Ag2CuIn4 (C2/m), (110) surface, 8.1 Å film
functional: HSE06
mean density of states in a window of roughly ±0.2 eV centred on EF: 0.412 states/eV per atom

(112̄0) Be₂Hf surface (P6/mmm, no. 191), film thickness 7.5 Å
functional: HSE06
mean density of states in a window of roughly ±0.2 eV centred on EF: 0.653 states/eV per atom

Mg₃PtPd₂ (P4/mmm, no. 123)
functional: PBEsol
mean density of states in a window of roughly ±0.2 eV centred on EF: 0.235 states/eV per atom

(100) CoPd₃Ni₄ surface (I4/mmm, no. 139), film thickness 9.2 Å
functional: HSE06
remark: doubtful: the cells may be in different spin or electronic states, so their differences needn't come from the stated change
mean density of states in a window of roughly ±0.2 eV centred on EF: 0.274 states/eV per atom
spin polarisation in the vicinity of the Fermi level: -27.58 %
maximum spin magnetic moment on a single atom: 2.382 μB

(110) TiTaMoRh surface (F4̄3m, no. 216), film thickness 8.8 Å
functional: r2SCAN
mean density of states in a window of roughly ±0.2 eV centred on EF: 0.643 states/eV per atom

(001) vanadium tetraphosphide surface (C2/m, no. 12), film thickness 9.8 Å
functional: r2SCAN-L
mean density of states in a window of roughly ±0.2 eV centred on EF: 0.393 states/eV per atom

(112̄0) Au₂SnSb surface (R3̄m, no. 166), film thickness 6.1 Å
functional: r2SCAN
mean density of states in a window of roughly ±0.2 eV centred on EF: 0.499 states/eV per atom

(100) CuBiO₃ surface (Pnma, no. 62), film thickness 13.2 Å
functional: r2SCAN
mean density of states in a window of roughly ±0.2 eV centred on EF: 0.307 states/eV per atom

(112̄0) AuGa surface (P6₃/mmc, no. 194), film thickness 7.7 Å
functional: HSE06
mean density of states in a window of roughly ±0.2 eV centred on EF: 0.295 states/eV per atom

Th₂Pd₂In (P4/mbm, no. 127)
functional: BEEF-vdW
mean density of states in a window of roughly ±0.2 eV centred on EF: 0.788 states/eV per atom

(100) CaRh₂Al₂ surface (P4/nmm, no. 129), film thickness 8.5 Å
functional: LDA
remark: doubtful
mean density of states in a window of roughly ±0.2 eV centred on EF: 0.461 states/eV per atom

(101̄0) Rh₂Ga₂Ge surface (P3̄m1, no. 164), film thickness 3.6 Å
functional: r2SCAN+D3(BJ)-ATM
mean density of states in a window of roughly ±0.2 eV centred on EF: 0.652 states/eV per atom

(100) Ag₂Zn₃Ga₂ surface (C2/m, no. 12), film thickness 17.3 Å
functional: PBEsol
mean density of states in a window of roughly ±0.2 eV centred on EF: 0.330 states/eV per atom

(101̄0) Sr₂YS₃ surface (P3̄m1, no. 164), film thickness 10.5 Å
functional: PBEsol
mean density of states in a window of roughly ±0.2 eV centred on EF: 0.432 states/eV per atom

(111) PtCu₃ surface (Pm3̄m, no. 221), film thickness 4.2 Å
functional: r2SCAN
remark: doubtful
mean density of states in a window of roughly ±0.2 eV centred on EF: 0.413 states/eV per atom

(110) Co₃Cu₂Al₈ surface (Cmmm, no. 65), film thickness 6.5 Å
functional: r2SCAN
mean density of states in a window of roughly ±0.2 eV centred on EF: 0.536 states/eV per atom

(101) L10 VPt surface, film thickness 19.8 Å
functional: PBEsol
mean density of states in a window of roughly ±0.2 eV centred on EF: 0.854 states/eV per atom

(001) Nb₂WMo₈ surface (C2/m, no. 12), film thickness 13.6 Å
functional: rev-vdW-DF2
mean density of states in a window of roughly ±0.2 eV centred on EF: 0.805 states/eV per atom

(001) Nb₂Ru surface (I4/mmm, no. 139), film thickness 14.4 Å
functional: optB88-vdW
mean density of states in a window of roughly ±0.2 eV centred on EF: 1.456 states/eV per atom

Sc₃Ta₂NbC₆, slab cut parallel to the (010) plane, ~14 Å slab cut parallel to {11-20} of the hexagonal parent structure, with Y occupying the outermost Sc sites
functional: LDA
mean density of states in a window of roughly ±0.2 eV centred on EF: 0.220 states/eV per atom

(112̄0) MgLaAu₂Zn₂ surface (P3̄m1, no. 164), film thickness 4.5 Å
functional: AM05
mean density of states in a window of roughly ±0.2 eV centred on EF: 0.718 states/eV per atom

(100) Fe₃Ir₈ surface (C2/m, no. 12), film thickness 4.1 Å
functional: r2SCAN
mean density of states in a window of roughly ±0.2 eV centred on EF: 1.118 states/eV per atom
spin polarisation in the vicinity of the Fermi level: -4.39 %
maximum spin magnetic moment on a single atom: 3.136 μB

Cr3Pd7 (C2/m)
functional: vdW-DF2
remark: not the ground state
mean density of states in a window of roughly ±0.2 eV centred on EF: 1.165 states/eV per atom
spin polarisation in the vicinity of the Fermi level: 61.91 %
maximum spin magnetic moment on a single atom: 3.020 μB

(100) RhPt₂B surface (Pmmn, no. 59), film thickness 8.3 Å
functional: HSE12s
remark: doubtful: the cells may differ in a second way, such as a distortion that only some of them made, so their differences needn't come from the stated change
mean density of states in a window of roughly ±0.2 eV centred on EF: 0.466 states/eV per atom

Sc₃In₂Se₆, slab cut parallel to the (010) plane, film thickness ~12 Å, plane indexed on the ordered lattice, Ga replacing the outermost In atoms
functional: PBEsol
mean density of states in a window of roughly ±0.2 eV centred on EF: 0.309 states/eV per atom

EuIn₄, slab cut parallel to the (110) plane, thickness of about 9 Å, with substitution of the outermost In by Sn
functional: HSE06
remark: doubtful
mean density of states in a window of roughly ±0.2 eV centred on EF: 0.307 states/eV per atom

In2Sb2S3Te3 (Pm), sheet, 2 layers
functional: MGGAC
mean density of states in a window of roughly ±0.2 eV centred on EF: 0.151 states/eV per atom

(001) CaMg₄Au₂ surface (P4₂/mnm, no. 136), film thickness 11.1 Å
functional: vdW-DF-cx
remark: doubtful
mean density of states in a window of roughly ±0.2 eV centred on EF: 0.454 states/eV per atom

(0001) Ir₂In₃ surface (P3̄m1, no. 164), film thickness 5.5 Å
functional: PBEsol
remark: doubtful
mean density of states in a window of roughly ±0.2 eV centred on EF: 0.766 states/eV per atom

(100) Pt₄Cu₃Al surface (C2/m, no. 12), film thickness 5.9 Å
functional: HSE06
mean density of states in a window of roughly ±0.2 eV centred on EF: 0.246 states/eV per atom

Cr3Si4 (I4/mmm), (110) surface, 10.7 Å film
functional: mBEEF
mean density of states in a window of roughly ±0.2 eV centred on EF: 0.471 states/eV per atom

L12 Pt3In (Pm-3m), (111) surface, 4.6 Å film
functional: PBEsol
remark: doubtful
mean density of states in a window of roughly ±0.2 eV centred on EF: 1.034 states/eV per atom